RPBE gives Cu_Al at the coincidence-site-lattice interface between Al-terminated θ-CuAl2(001) and Ta-terminated WC-type TaN(0001) (TaN strained 0.1% and -3.7% to fit a 3:15 surface-cell match at 15°, antisite density one per 1.08 nm²) (remark: the same calculation in r2SCAN missed its lab check; an idealized interface, with no sites tried inside the TaN; the conductor would break within itself first; the fracture surfaces are metastable) a Rice–Wang strengthening energy per antisite atom on the CuAl2 fracture surface (positive if strengthening, negative if embrittling) of -0.61 eV.